Calculated properties

r2SCAN+rVV10 gives WTe2I (Pmmn) a mean atoms-in-molecules (AIM) charge on W of 0.67 e, a mean atoms-in-molecules (AIM) charge on Te of -0.29 e and a mean atoms-in-molecules (AIM) charge on I of -0.10 e.
DFT-r2SCAN predicts that orthorhombic AgY6S4 (Cmcm, No. 63) has a shear modulus of elasticity of 44.0 GPa, an E of 112 GPa, a negative ratio of transverse to axial strain of 0.28, a mass density of 5.01 g/cc, a bulk modulus −V(∂P/∂V) of 83.5 GPa and a universal anisotropy index A^U of 0.41.
DFT-r2SCAN predicts that delta-yttrium(III) sulfide has a compression modulus of 71 GPa.
DFT-r2SCAN gives orthorhombic SnY5 (Cmmm, No. 65) a distance between the nearest yttrium and tin atoms of 3.43 angstrom and a minimum Y–Y interatomic distance of 3.44 angstrom.
DFT-r2SCAN predicts that monoclinic Zn2Mg3La2 (C2/m, No. 12) has a second-order elastic constant C44 of 30.2 GPa, a second-order elastic constant C55 of 9.8 GPa, a second-order elastic constant C66 of 28.7 GPa, a second-order elastic constant C15 of 4.1 GPa, a second-order elastic constant C25 of -5.8 GPa and a second-order elastic constant C35 of -5.9 GPa.
r2SCAN+rVV10 gives Sn2SbTe (I41/amd) (remark: metallic, and in good metals electrons carry most of the heat) a Pugh ratio (K/G) of 1.92, a longitudinal sound velocity v_L of 3.64 km s⁻¹, a transverse sound velocity of 2.02 km s⁻¹, an average sound velocity of 2.25 km s⁻¹, a T_Debye of 216 K and a glass limit of κ_lat of 0.45 W/m·K.
DFT-r2SCAN predicts that orthorhombic Nb2TiP (Cmcm, No. 63) has a partial DOS of Ti 3d states at E_F per eV and Ti atom of 0.76, a partial DOS of Nb 4d states at E_F per eV and Nb atom of 0.55 and a partial DOS of P 3p states at E_F per eV and P atom of 0.056.
r2SCAN shifted to the HSE06 gap gives tetragonal TiCaLi2O4 (I-42m, No. 121) a RI at 589 nm (polarization ⊥ c) of 1.89 and a c-axis refractive index at 589 nm of 1.88.